HSE06+D3(BJ) run on InTe (indium monotelluride) (P-6m2), isolated sheet, number of layers: 2 (remark: doubtful) finished: CBM depth below vacuum = 3.77 eV
GGA-PBE run on Al4BiAs2Sb (R3m), (11-20)-oriented surface, 6.4 Å thick layer finished: CBM depth below vacuum = 4.85 eV
r²SCAN run on rock-salt cesium iodide, (0 0 1)-oriented surface, 15.6 Å thick layer finished: CBM depth below vacuum = 1.16 eV; vs measured: CsI (Pm-3m): electron affinity = 0.1 eV
rev-vdW-DF2 run on BaCdSbF (P4/nmm), (100) surface, 7.0 Å film finished: CBM depth below vacuum = 3.04 eV
LDA run on SnO2 (stannic oxide) (P4_2/nmc), (1 0 0)-oriented surface, 10.8 Å thick layer finished: CBM depth below vacuum = 6.77 eV; vs measured: SnO2 (P42/mnm): electron affinity = 4.8 eV
GGA-PBE run on Ga3As2Sb (Imm2), (010) surface, 12.6 Å film finished: CBM depth below vacuum = 4.03 eV
GGA-PBEsol run on Li4PH (I41/a), (001) surface, 6.0 Å film finished: CBM depth below vacuum = 1.93 eV
HSE06@PBE run on scheelite-type barium tungstate, (0 0 1)-oriented surface, 6.5 Å thick layer finished: CBM depth below vacuum = 1.68 eV